DFT results

HSE06 predicts that MnRe2O8 in P-3m1 (+1% equibiaxial strain in (0001)) (remark: not the ground state) has a magnetic moment per atom of 0.45 Bohr magnetons per atom.
HSE06 gives Mn3CdGe2 in P6/mmm a magnetic moment per atom of 1.62 Bohr magnetons per atom.
PBEsol+SOC gives Fe6PtNi2 in P-3m1 a magnetic moment per atom of 1.91 Bohr magnetons per atom.
r2SCAN gives Ti5MoFe6 in Immm (remark: doubtful) a magnetic moment per atom of 0.18 Bohr magnetons per atom.
LAK gives Ti2Hf2O7 in C2/m a magnetic moment per atom of 0.18 Bohr magnetons per atom.
HSE12s predicts that MgMoF6 in P-31c has a magnetic moment per atom of 0.25 Bohr magnetons per atom.
PBEsol predicts that Hf2Co7 in C2/m has a magnetic moment per atom of 0.79 Bohr magnetons per atom.
r2SCAN predicts that Au2FeGeSe4 in Pmn21 (remark: not the ground state) has a magnetic moment per atom of 0.46 Bohr magnetons per atom.
PBEsol+SOC gives WCo8 in I4/mmm a magnetic moment per atom of 1.04 Bohr magnetons per atom.
r2SCAN gives CrH3 in Pm-3m a magnetic moment per atom of 0.67 Bohr magnetons per atom.
HSE06 predicts that cubic Laves phase UAl2 has a magnetic moment per atom of 1.07 Bohr magnetons per atom.
PBEsol predicts that HfMnIr2 in Fm-3m has a magnetic moment per atom of 1.22 Bohr magnetons per atom.
OFR2 gives Co5Ir in P4/mmm (-1.5% biaxial strain in the (001) plane) a magnetic moment per atom of 1.36 Bohr magnetons per atom.
HSE06 gives ErLa2O4Cl in P4/mmm (remark: not the ground state) a magnetic moment per atom of 0.38 Bohr magnetons per atom.
LDA gives FeAlGe in I4mm a magnetic moment per atom of 0.33 Bohr magnetons per atom.
r2SCAN gives Hf2MnRu3 in R-3m a magnetic moment per atom of 0.33 Bohr magnetons per atom.
LDA predicts that Co2Ni in P-3m1 (lattice fixed to that of Co2Pt) has a magnetic moment per atom of 1.34 Bohr magnetons per atom.
r2SCAN gives Fe5GaAl2 in I4/mmm (remark: doubtful: it relaxed to a cell whose proportions differ from the given one's by over 8%) a magnetic moment per atom of 1.49 Bohr magnetons per atom.
MVS predicts that Lu2Ru2O7 in Fd-3m has a magnetic moment per atom of 0.36 Bohr magnetons per atom.
r2SCAN gives MnReB8 in P2/m (lattice fixed to that of MnFeB8) a magnetic moment per atom of 0.06 Bohr magnetons per atom.
r2SCAN+rVV10 predicts that CrAg3 in I4/mmm has a magnetic moment per atom of 0.00 Bohr magnetons per atom.
r2SCAN gives Ba2CuFeO3S in P4/nmm (-2.4% biaxial strain in the (100) plane) a magnetic moment per atom of 0.61 Bohr magnetons per atom.
HSE06 gives UAu2 in Cmmm (+3% equibiaxial strain in (001)) a magnetic moment per atom of 0.00 Bohr magnetons per atom.
vdW-DF2 predicts that Mn2IrCo2CuAl2 in P-4m2 (P-4m2 ordering, 100% unlike pairs) has a magnetic moment per atom of 0.97 Bohr magnetons per atom.